Calculated properties

product complex of the gas-phase ligand exchange Ni(tmeda)Cl2 + AlH3 → NiH(tmeda)Cl + AlH2Cl, triplet; tmeda: tetramethylethylenediamine by r²SCAN-D4//ωB97X-D3(BJ) (remark: not checked against measurements) → ΔH(298 K) relative to separated reactants -165.8 kJ mol⁻¹
gaseous tetrafluoroethylene (C2F4), F atom (bonded to C; one of 4 alike), one molecule in free space by PBEsol ΔSCF on r²SCAN+rVV10 geometries → F 1s core ionization energy (vacuum-level reference, calibrated using one measured peak) 694.87 eV, F 1s BE shift (reference: F attached to H in HF vapor) 0.56 eV
non-crystalline SiO2 with 4.1 surface OH groups per square nanometer, reaction [C4H10O2Si]H* + Hf(NMe2)4 → [C4H10O2Si]Hf(NMe2)3* + HNMe2 (Hf(NMe2)4 = tetrakis(dimethylamido)hafnium) at a full inhibitor layer of butyltrihydroxysilane (bound by Si(nBu)(OH)3 + H* → SiC4H11O2* + H2O; 2.8 per nm²), less one molecule per cell,, surface cell area 1.45 nm², p = 10 Pa by transition-state theory on optB88-vdW//r²SCAN+rVV10 (remark: not checked against measurements; from a constrained structure, not a true saddle; one patch of a glass that a learned potential made; the slab has a lower form; with estimated vibrations) → common logarithm of the net per-site reaction rate in s⁻¹ at 150 °C, competition from other reactions ignored 4.1, common logarithm of the net per-site reaction rate in s⁻¹ at 250 °C, competition from other reactions ignored 4.1, common logarithm of the net per-site reaction rate in s⁻¹ at 350 °C, competition from other reactions ignored 4.0
isolated neutral As–Hf diatomic system, lowest-energy electronic solution found, head-on encounter, energy as E_CM by scalar-relativistic PBE0 (remark: not checked against measurements; lacks spin-orbit coupling, which matters here) → classical turning point at 1 eV 1.837 angstrom, classical turning point at 3 eV 1.769 angstrom, classical turning point at 10 eV 1.620 angstrom, classical turning point at 30 eV 1.406 angstrom, classical turning point at 100 eV 1.133 angstrom
N on O's site in amorphous InGaZnO4 of low density (5.24 g/cm³), at an O site originally bonded to Ga at 1.82 Å, Zn at 1.90 Å, In at 2.11 Å, Fermi level at the conduction band minimum, against ½N2 and ½O2 by DFT (r2SCAN) (remark: a learned potential made the glass; not checked against measurements, and a related check on crystals missed; one site in one model) → E_form, charge state +1 5.99 eV
Ge4Se3S (P-1), Cl_Se, ordered alloy, Wyckoff position 2i, coordinated by 3 Ge at a mean distance of 2.56 Å, growth conditions minimizing its formation energy, μ_Cl = -1.44 eV and μ_Se = -0.48 eV referenced to the elemental phases by r²SCAN+rVV10 with HSE06 band edges (remark: not checked against measurements) → formation energy in the +1 charge state with the Fermi level at the valence band maximum 0.07 eV, formation energy in the -1 charge state with the Fermi level at the valence band maximum 2.56 eV, defect formation enthalpy with the Fermi energy at midgap 0.80 eV
amorphous phase of In-Ga-Zn-O with 1:1:2 cation stoichiometry, O atom (neighbours Zn at 1.93 Å (which has 3 O), Zn at 1.97 Å (4 O), Zn at 1.98 Å (3 O), Zn at 2.07 Å (4 O); 6.03 Å from the defect) at an O vacancy holding one H (charge 0; as H on metal; the missing O was bonded to 1 In, 1 Ga and 2 Zn; nearest metals Zn at 1.9 Å, Ga at 2.0 Å, In at 2.1 Å, Zn at 2.3 Å and Zn at 3.4 Å) by HSE06 on r²SCAN geometries (remark: a learned potential made the glass; it may ionize in a larger cell; this form is never the stable one in HSE06) → s-projected atomic spin population (PAW sphere) 0.006 electrons, p contribution to the atom's net spin in its projector augmented-wave (PAW) sphere 0.037 electrons
CH3CHC/Mo(321) by rev-vdW-DF2 (remark: this method missed its lab check) → E_f (vs. CH4(g), H2(g)) 1.56 eV
initially bare m-ZrO2(-111) at an oxygen replacement density of 3.0 nm⁻², with 2 Cl taking the place of each O, removal of one surface atom as ZrCl4(g), surface unit cell of 1.33 nm² by RPBE//r²SCAN+rVV10 (remark: not checked against measurements; an upper bound) → ΔE_rem (minimum over sites found, any ligands supplied by the surface) 2.05 eV
non-crystalline HfO2 with 6.7 surface OH groups per square nanometer, tetrakis(dimethylamido)hafnium adsorbed on a full inhibitor layer of 3-hexyne (bound by hexyne + H* → C6H11*; 2.5 per nm²), less one molecule per cell,, surface cell area 1.19 nm², p = 10 Pa by transition-state theory on rev-vdW-DF2//r²SCAN+rVV10 (remark: not checked against measurements; one patch of a glass that a learned potential made; with estimated vibrations) → log10 of the equilibrium fractional coverage of the molecular (non-dissociated) precursor state at 250 °C, ignoring its reactions -7.8
clean W(110), reaction [C2H5O]* + HfI4 → I* + [C2H5O]HfI3 at a full inhibitor layer of ethanol (bound by EtOH → C2H5O* + ½ H2; 6.7 per nm²), less one molecule per cell,, 1.48 nm² surface unit cell by optB88-vdW//r²SCAN+rVV10 (remark: not checked against measurements; the reference layer relaxed to a lower form) → reaction energy to the adsorbed products, relative to the separated reactants -1.61 eV
SiHCl2 adsorbed on Si-terminated tetragonal MoSi2(112) precovered with 9.7 N per nm², 1.24 nm² cell by rev-vdW-DF2 (remark: the surface itself rearranges; the layer has a lower arrangement that the search missed; may include a further rebuilding of the surface) → shortest silicon-silicon bond from adsorbate to surface 2.37 angstrom, d_min(Cl–Si), adsorbate Cl to surface Si 2.46 angstrom, length of the longest Cl-Si bond within the adsorbed species 2.18 angstrom, Si-H bond length of the adsorbed species 1.49 angstrom